the Ag-In-Sn compound AgInSn5 in No. 123 was studied in DFT-LDA, where its average DOS within approximately ±0.2 eV of the Fermi level equals 0.521 states/eV per atom.
Within sX-LDA, potassium uranium oxide (K2UO4) in No. 139 is found to have a calculated energy band gap of 3.66 eV.
Within vdW-DF2, cubic Laves phase YCo2 in No. 227 is found to have a magnetic moment per atom of 0.63 μ_B/atom. Experimentally, YCo2 (amorphous) has a saturation moment per atom of 1.07 μB (per Co atom, extrapolated to 0 K).
Within r2SCAN meta-GGA, HfNF in No. 166 is found to have a Debye temperature from elastic constants of 387.0 K.